Computed values

According to r2SCAN meta-GGA, O vacancy with 2 added H atoms near the amorphous Al2O3/amorphous SiO2 interface (1.2 Å into the a-Al2O3 from interface 1) (remark: one site in one model; a metastable level in HSE06; the defect moves or rebonds away from this site; the same calculation in HSE06 missed its lab check) has an E(+2/+1) − EV, with EV of amorphous Al2O3 of 3.65 eV.
At the HSE06 hybrid DFT level, nitrogen vacancy near the Al2O3/GaN(0001) interface (6.2 Å deep in GaN from interface 2, the N-polar (000-1) face of GaN in contact with Al2O3, 4-fold Ga coordinated) (remark: one site in one model; a metastable level; this method missed its lab check) shows an E(+2/+1) − EV, with EV of amorphous Al2O3 of 1.85 eV and a depth of the (+2/+1) defect level below the conduction band edge of amorphous Al2O3 of 3.59 eV.